Compound  Symmetry  Method  Result  observed
Hf₃W₂Tc₄Zn  P4mm  DFT-r2SCAN  shear modulus 111 GPa; Young's modulus 283 GPa  -
Au₂TiSi  Cmcm  DFT-r2SCAN  density 11.97 g/cm³; energy above competing phases 47 meV/atom; cohesive energy 4.40 eV/atom; states at Fermi level 0.43 per eV per atom  -
half-Heusler MgCuSb  -  DFT-PBEsol  density 5.95 g/cm³; energy above competing phases -75 meV/atom; states at Fermi level 0.14 per eV per atom  -
HfNbNi₂  P4/nmm  DFT-r2SCAN  density 10.81 g/cm³; cohesive energy 5.80 eV/atom; states at Fermi level 0.742 per eV per atom  -
Ti₆GaAl  Fm-3m  DFT-r2SCAN  largest atomic moment 0.47 μB; magnetisation 0.00 T; size of the spin polarisation at Fermi level 0.00 %; lead of parallel spins over the best other order -6 meV per magnetic atom  -
aluminium fluoride  R3  DFT-HSE06  calculated least direct gap 8.65 eV  AlF3 (R-3c): band gap = 11.0 eV (approximate value)
TcMn₄Os₅  P4/mmm  DFT-r2SCAN  energy of formation 0.0 eV per atom  -
zirconium titanate (010) surface  P2/c  DFT-r2SCAN  surface energy 0.7 J/m²  -